DFT results

Compound; Space group; Theory; Result
Cr3S8Sn; R-3m, No. 166; r²SCAN; K_0 44 GPa
Ti2WZn; P4/mmm, No. 123; r²SCAN; "Ti 3d contribution to N(E_F) in states per eV per Ti atom 0.96; W 5d contribution to N(E_F) in states per eV per W atom 0.57; Zn 3d contribution to N(E_F) in states per eV per Zn atom 0.021"
Ag2Pd9Sb; P4/mmm, No. 123; r²SCAN; "CIELAB lightness L* 83; CIELAB a* 1; b* (CIELAB color) 2; chroma in the CIE L*a*b* colour space 3"
CsFeScSe3; Cmcm, No. 63; r2SCAN+rVV10; "Sc-site V_zz 1.28 ×10²¹ V/m²; asymmetry parameter of the electric field gradient at Sc 0.15; Sc NQCC (absolute value) 6.79 MHz; frequency of the uppermost Sc NQR line 1.45 MHz"